Calculated properties

DFT (PBE) predicts that the (112̄0) TaWN₂ surface in No. 187 (8.7 Å thick film) has a near-Fermi-level density of states (DOS, window half-width ≈ 0.2 eV) of 0.347 states/eV per atom. SCAN predicts that the neutral hydrogen interstitial in NaAlSi in No. 129 (+0.75% biaxial (001) strain, 24-atom supercell, elemental reference states) (remark: doubtful: it includes the strain energy of another functional's geometry) has an E_f of 0.44 eV.